Simulation summary

Ag2BeSnSe4 (I-42m, #121) was studied in GW (G0W0@HSE06), where its calculated least direct gap equals 1.21 eV, its calculated band gap with spin-orbit coupling equals 1.15 eV and its calculated least direct gap with spin-orbit coupling equals 1.15 eV.
CuSi2P3 (Imm2) was studied in GW (G0W0@HSE06), where its calculated least direct gap equals 0.52 eV.